Crystal	Space group	System	Theory	Result	experimental value
K6CdAs2Se	R-3m	-	DD-RSH-CAM with spin-orbit coupling	theoretical difference between the lowest direct and fundamental band gaps (E_dir − E_g) in DD-RSH-CAM 0.01 eV	-
wurtzite MgTe	P63mc	-	r²SCAN	magnetic moment 0.00 μ_B/atom	-
PbZn2O4	R-3	-	r²SCAN	average volume per atom 14.4 Å^3/atom	-
zinc gallium oxide spinel	-	-	r2SCAN+rVV10	bulk elastic modulus 202 GPa	bulk modulus 233 GPa (spinel)
nickel bismuthide	Cmcm	-	r²SCAN	average volume per atom 18.7 Å^3/atom	-
delafossite YCuO2	R-3m	-	r2SCAN+U	theoretical band gap E_g 3.29 eV	YCuO2 (phase not stated): optical gap 3.5 eV
CsMgAlTe3	C2/c	(0 0 1) surface	r2SCAN+rVV10	VBM depth below vacuum 4.81 eV	-
K2Bi2Ti3O10	Aea2	(010) surface, against: CdTe	r2SCAN+rVV10	ionization potential (semilocal DFT) 3.93 eV; χ (semilocal DFT) 0.95 eV	-
Al3BC	P63/mmc	-	HSE	theoretical minimum direct band gap 2.34 eV	-
MgAgAs-type hafnium nickel stannide	-	-	r²SCAN	calculated density 10.54 g/cc; energy above the convex hull of competing phases -199 meV per atom; cohesive energy of the solid 5.44 eV atom⁻¹	density 10.5 g/cm³ (AgAsMg type, powder, X-ray density)
Sr23ZnZr4O32	Cm	(1 1 0) surface	r²SCAN	specific surface energy 0.62 J/m^2	-
TiFeCo2	P4/mmm	(1 1 1) surface	r²SCAN	work function 3.80 eV	-
CaY4AgAlBi	P4/mbm	-	r²SCAN	calculated density 5.53 g/cc; energy above the convex hull of competing phases 30 meV per atom; cohesive energy of the solid 3.92 eV atom⁻¹; DOS at the Fermi level 0.48 per eV per atom	-
CaBiO(PO4)	P21/c	substitutional silicon impurity at the phosphorus site	the study of a defect (r2SCAN, against HSE06's band edges, with one trapped carrier's self-interaction removed)	defect formation energy for a midgap Fermi level, minimized over the allowed atomic chemical potentials 0.51 eV	-
Ba3Ta4O12	Im-3m	-	r²SCAN	theoretical band gap E_g 0.00 eV	-
Zn4AlAsS4	I-4	-	r²SCAN	average volume per atom 20.3 Å^3/atom	-
BaNbF7	Pa-3	-	GGA-PBEsol	formation enthalpy -3.47 eV atom⁻¹	-
Sc2Si2S7	P21/c	-	r²SCAN	calculated density 2.67 g/cc; energy above the convex hull of competing phases 128 meV per atom; cohesive energy of the solid 4.75 eV atom⁻¹	-
Ba2ZnPoO6	Fm-3m	-	r²SCAN	theoretical band gap E_g 0.00 eV	-
Ga3BO6	Pnma	interstitial hydrogen atom	the study of a defect in DD-RSH-CAM (with r2SCAN+rVV10's lattice and size correction)	E_C − E_D of interstitial hydrogen (DD-RSH-CAM) 0.53 eV; defect acceptor level above the VBM (DD-RSH-CAM) 6.15 eV; DD-RSH-CAM energy separation between the deepest defect level and the nearer of the VBM and CBM 0.53 eV; DD-RSH-CAM formation energy of H_i⁺ at the VBM referenced to H2 gas -3.92 eV	-
ZrIr	Pnma	-	r²SCAN	calculated density 12.82 g/cc; energy above the convex hull of competing phases 19 meV per atom; cohesive energy of the solid 7.36 eV atom⁻¹; DOS at the Fermi level 0.51 per eV per atom	-
Hf2TaSe6	P-31m	-	r2SCAN+rVV10	calculated density 7.79 g/cc; energy above the convex hull of competing phases 44 meV per atom; cohesive energy of the solid 5.51 eV atom⁻¹; DOS at the Fermi level 0.38 per eV per atom	-
CrUO4	Pbcn	-	r2SCAN+U	formation enthalpy -3.05 eV atom⁻¹	-
Nb18Sb11Te31	P3m1	-	r2SCAN+rVV10	modulus of rigidity (G) 70 GPa; tensile modulus 172 GPa	-